Calculated properties

BaPdAgCd [R3m], on the lattice of BaPdAgIn by TPSS -> near-Fermi-level density of states (DOS, window half-width ≈ 0.2 eV) 0.455 states/eV per atom, ⟨v<sub>F</sub>⟩ 6.016 10⁵ m/s
tetragonal ordered Zn<sub>0.4</sub>Mg<sub>0.6</sub>Te [I-4m2] by HSE06 -> calculated direct gap E<sub>g</sub>,dir 2.619 eV
rhombohedral ClSbSr<sub>2</sub> [R-3m] by HSE12 -> electron effective mass 0.31 m_0
tetragonal CaCu<sub>2</sub>Ge<sub>2</sub> [I4/mmm] by r²SCAN -> phonon-induced electrical resistivity parallel to the basal plane at room temperature 12.15 uOhm cm, c-axis resistivity due to electron-phonon scattering at room temperature 7.260 uOhm cm, total EPC strength λ 0.309, electronic MFP λ<sub>e</sub> (T = 300 K) 12.82 nm